Computed values

| formula | system | functional | remark | segregation energy from an interstitial site in bulk MoSi2 (negative if bound) (most stable site) [eV] |
|---|---|---|---|---|
| interstitial B at the (211) twin boundary in C11b MoSi2 | one solute atom per 0.85 nm² | RPBE | not checked against measurements | -1.26 |